Computed values

Au2PbSb (P4/mmm, #123) by rMS-RPBEl -> average DOS within approximately ±0.2 eV of the Fermi level 0.438 states/eV per atom, average v_F 11.36 10⁵ m/s
SrZn4Ge3 (P4/mmm, #123) by hybrid DFT (HSE06) -> average DOS within approximately ±0.2 eV of the Fermi level 0.134 states/eV per atom, G_VRH 33.73 GPa, E_Hill 85.86 GPa, C11 99.74 GPa, C12 41.08 GPa, C13 46.32 GPa